Calculated properties

crystal  system  lab value  method  calculated largest eigenvalue gap in the neighborhood of the Fermi level [eV]  calculated occupied-unoccupied gap [eV]
rock salt potassium chloride  neutral O_i defect, supercell of 32 atoms  undoped KCl (Fm-3m): band gap = 8.4 eV (direct)  HSE06@PBE  5.274  5.274